{"formula": "YScIr4", "sg": "F-43m", "xc": "DFT-r2SCAN", "density of states at the Fermi level with spin-orbit coupling [per eV per atom]": 0.73, "SOC-corrected cohesive energy [eV/atom]": 6.45}
{"formula": "cubic Ti2WZn", "sg": "Fm-3m, #225", "xc": "DFT-r2SCAN", "density of states at the Fermi level with spin-orbit coupling [per eV per atom]": 0.93, "SOC-corrected cohesive energy [eV/atom]": 4.66}
{"formula": "Pd7Ge2Bi", "sg": "I4/mmm", "xc": "DFT-r2SCAN", "density of states at the Fermi level with spin-orbit coupling [per eV per atom]": 0.40}
{"formula": "CoIrAl2", "sg": "P4/mmm", "xc": "DFT-r2SCAN", "density of states at the Fermi level with spin-orbit coupling [per eV per atom]": 0.17, "SOC-corrected cohesive energy [eV/atom]": 5.32}